Simulation summary

crystal  space group  method  formation energy [eV per atom]
NaBa2Cu3S5  C2/m  DFT-r2SCAN  -1.20